Pt2SSe2Te in P3m1; r²SCAN (remark: doubtful); DOS within ~0.4 eV of EF 0.234 states/eV per atom
ordered WGe0.5Si1.5 in P2/m, neutral Si(Ge) center, 24 atoms per supercell; WC; DOS within ~0.4 eV of EF 0.151 states/eV per atom